Calculated properties

- Si(GeH3)3-H + HF (Si-H cleavage in water, SiGe cluster model), 3 extra explicit H2O, [etchant] = 1 M, associative pathway: ωB97M-V/C-PCM//B3LYP-D4 (remark: this method missed its lab check) Gibbs free energy barrier at 25 °C (largest rise from the reactants or any preceding minimum) 104.1 kJ mol⁻¹, log10 of the per-bond transition state theory rate in s⁻¹ at 25 °C in 1 M etchant -5.4
- CH4 on chlorinated r-TiO2(110) with terminal and bridging Cl densities of 2.6 and 2.6 nm⁻², undissociated, 0.87 molecules/nm²: r2SCAN+rVV10 minimum H-Ti distance between adsorbate H and surface Ti 2.51 Å, largest Δd(C-H) on adsorption 0.008 Å
- interstitial H near the interface of Al2O3 on As-terminated In0.5Ga0.5As(001), 5.0 Å into the amorphous Al2O3 from interface 1, the upper As-terminated (001) face of In0.5Ga0.5As against Al2O3, bonded to 1 O at charge +1, bonded to 2 Al at charge -1: HSE06 (remark: one site in one model; its depth differs with its charge) total spin magnetization in charge state -1 0.00 Bohr magnetons, H–Al bond length, the shortest bond of the H atom, in charge state -1 1.663 Å, IAO charge on the hydrogen atom (q = -1) -0.27 e
- non-polar orthorhombic (Pbcn) HfO2 with Si on 6.25% of the cation sites, clamped to the polar phase's (001) plane at +3% biaxial strain, in its own lowest orientation, one quasi-random Hf30Si2O64 cell: r²SCAN (remark: not checked against measurements) total energy minus that of the monoclinic film 47.6 meV per formula unit